DFT results

We ran scalar-relativistic r2SCAN on a pair of neutral Ne and Mg atoms in vacuum (lowest-lying state found, unrestricted orbitals) and found that its net number of unpaired spins (0.4 Å apart) is 2, its net number of unpaired spins (0.45 Å apart) is 2, its net number of unpaired spins (0.5 Å apart) is 2, its net number of unpaired spins (0.6 Å apart) is 2, its net number of unpaired spins (0.7 Å apart) is 2 and its net number of unpaired spins (0.8 Å apart) is 0.00.

We ran r2SCAN+rVV10//rev-vdW-DF2 on the reaction SiClOH* → SiOH* + Cl* on Si-terminated Mo5Si3(110) (remark: not checked against measurements) and found that its reaction energy (each species adsorbed separately) is -0.34 eV.